Calculated properties

## AsAuClIn in Pmn2₁, (1 0 0) surface plane, thickness t = 4.1 Å
DFT-PBE results
electron affinity: 4.6 eV

## Sr2HfTiO6 in I4/m, (100) surface, 11.3 Å film
DFT-PBEsol results
electron affinity: 3.2 eV